Simulation summary

When AlBe₂CuO₄ (space group P3̄m1) is calculated with TASK, the computed smallest vertical gap minus fundamental gap at the TASK level is 0.02 eV. When zinc-blende BP is calculated with TASK, the computed smallest vertical gap minus fundamental gap at the TASK level is 2.08 eV. We ran TASK on Al₂BeSiO₆ (space group P1̄) and found that its computed smallest vertical gap minus fundamental gap at the TASK level is 0.24 eV. When CoScO3 (space group Pnma) is calculated with TASK, the computed smallest vertical gap minus fundamental gap at the TASK level is 0.01 eV. When HfTa2Co2CuInSnGe (space group P3m1) is calculated with TASK, the computed smallest vertical gap minus fundamental gap at the TASK level is 0.36 eV.